First-principles data

We ran r2SCAN+rVV10 on the reaction GeH3SiH3(g) → GeH3* + SiH3* (dissociative adsorption; the two halves go to facing atoms of two dimer rows) at whichever two nearby dimer atoms give the lowest path (bare Ge and bare Ge) on clean germanium (001) surface with a 2×1 reconstruction (2.56 nm² surface cell) and found that its TS distance between the two Ge atoms that become bonded is 2.68 Å, its d(Si–Ge) at the TS (bond formed) is 2.90 Å, its R(Ge-Si) in the transition-state geometry, bond broken is 2.65 Å and its lower bound on the imaginary vibrational wavenumber of the transition state is 142 cm^-1.